According to r²SCAN with HSE06 band edges, Hf$_3$Pd on a-ZrO$_2$ (remark: a learned potential made the glass; doubtful) has a hole barrier of 4.19 eV.
According to r²SCAN with HSE06 band edges, AuCo on amorphous ZrO2 (remark: a learned potential made the glass; doubtful) has a hole barrier of 3.19 eV.
At the r²SCAN with hybrid band edges level, a-Nb$_{0.9}$Zr$_{0.1}$O$_{2.45}$ on 4H-SiC (remark: a learned potential made the glass) shows a hole barrier of 2.40 eV.
According to r²SCAN with HSE06 band edges, GaPb on a-Al$_2$O$_3$ (remark: a learned potential made the glass; doubtful) has a hole barrier of 4.25 eV.
According to r²SCAN with HSE06 band edges, MnSi$_3$ on a-Al$_2$O$_3$ (remark: a learned potential made the glass; doubtful) has a hole barrier of 4.27 eV.
According to r²SCAN with hybrid band edges, a-Hf$_{0.6}$Ga$_{0.4}$O$_{1.8}$ on 4H-SiC (remark: a learned potential made the glass) has a hole barrier of 2.35 eV.
At the r²SCAN with HSE06 band edges level, NbSi on a-Al$_2$O$_3$ (remark: a learned potential made the glass; doubtful) shows a hole barrier of 4.26 eV.
At the r²SCAN+rVV10 with HSE06 band edges level, Fm-3m Al(100) on Fm-3m PbSe(100), fit 2 (remark: this method failed a lab check: a barrier's change between two metals on one substrate) shows a hole barrier of 0.502 eV.
According to r²SCAN with HSE06 band edges, Zr3Cu on amorphous Al2O3 (remark: a learned potential made the glass; doubtful) has a hole barrier of 4.56 eV.
At the r²SCAN with HSE06 band edges level, CoPt on a-HfSiO$_4$ (remark: a learned potential made the glass; doubtful) shows a hole barrier of 3.88 eV.
According to r²SCAN with HSE06 band edges, SbTi on a-Al$_2$O$_3$ (remark: a learned potential made the glass; doubtful) has a hole barrier of 4.16 eV.
According to r²SCAN with hybrid band edges, amorphous AlNbO4 on 4H-SiC (remark: a learned potential made the glass) has a hole barrier of 2.78 eV.
At the r²SCAN with hybrid band edges level, a-B$_2$Si$_2$O$_7$ on 4H-SiC (remark: a learned potential made the glass) shows a hole barrier of 3.48 eV.
At the r²SCAN+rVV10 with HSE06 band edges level, Sb$_2$TeSe$_2$ (0001) contacted by hexagonal YSi$_2$ (11$\bar{2}$0) (remark: this method failed a lab check: a barrier's change between two metals on one substrate) shows a hole barrier of 0.719 eV.
According to r²SCAN with HSE06 band edges, InSr on a-SiO$_2$ (remark: a learned potential made the glass; doubtful) has a hole barrier of 6.34 eV.
According to r²SCAN with hybrid band edges, a-Ba$_2$P$_2$O$_7$ on GaN (remark: a learned potential made the glass) has a hole barrier of 2.26 eV.
At the r²SCAN with HSE06 band edges level, OsW on a-SiO$_2$ (remark: a learned potential made the glass; doubtful) shows a hole barrier of 4.90 eV.
At the r²SCAN with hybrid band edges level, amorphous La0.9Al0.1O1.5 on GaN (remark: a learned potential made the glass) shows a hole barrier of 0.322 eV.
According to r²SCAN with HSE06 band edges, Ga$_3$Ir on a-ZrO$_2$ (remark: a learned potential made the glass; doubtful) has a hole barrier of 4.13 eV.
According to r²SCAN with HSE06 band edges, Pd$_3$Sr on a-HfO$_2$ (remark: a learned potential made the glass; doubtful) has a hole barrier of 3.81 eV.
At the r²SCAN with HSE06 band edges level, Tc$_3$Zr on a-Al$_2$O$_3$ (remark: a learned potential made the glass; doubtful) shows a hole barrier of 4.34 eV.
According to r²SCAN with HSE06 band edges, CoHf on a-SiO$_2$ (remark: a learned potential made the glass; doubtful) has a hole barrier of 5.54 eV.
According to r²SCAN with HSE06 band edges, Co$_3$Al on a-ZrO$_2$ (remark: a learned potential made the glass; doubtful) has a hole barrier of 3.83 eV.
At the r²SCAN with HSE06 band edges level, FeRu on a-Al$_2$O$_3$ (remark: a learned potential made the glass; doubtful) shows a hole barrier of 3.99 eV.
At the r²SCAN+rVV10 with HSE06 band edges level, Ge$_4$As$_2$Te$_7$ (0001) contacted by Al (111) (remark: this method failed a lab check: a barrier's change between two metals on one substrate) shows a hole barrier of 0.107 eV.
According to r²SCAN with HSE06 band edges, Ti3Cu on amorphous HfSiO4 (remark: a learned potential made the glass; doubtful) has a hole barrier of 4.86 eV.
According to r²SCAN with HSE06 band edges, Ir$_3$Nb on a-SiO$_2$ (remark: a learned potential made the glass; doubtful) has a hole barrier of 4.75 eV.
According to r²SCAN with HSE06 band edges, Os$_3$Hf on a-HfO$_2$ (remark: a learned potential made the glass; doubtful) has a hole barrier of 3.88 eV.
At the r²SCAN with HSE06 band edges level, Mg3Ru on amorphous HfO2 (remark: a learned potential made the glass; doubtful) shows a hole barrier of 4.65 eV.
At the r²SCAN+rVV10 with HSE06 band edges level, PbSe (110) contacted by IrGe (011) (remark: this method failed a lab check: a barrier's change between two metals on one substrate) shows a hole barrier of 0.446 eV.
At the r²SCAN with HSE06 band edges level, Mo$_3$Nb on a-SiO$_2$ (remark: a learned potential made the glass; doubtful) shows a hole barrier of 5.16 eV.
At the r²SCAN with HSE06 band edges level, GaSi on a-Al$_2$O$_3$ (remark: a learned potential made the glass; doubtful) shows a hole barrier of 4.47 eV.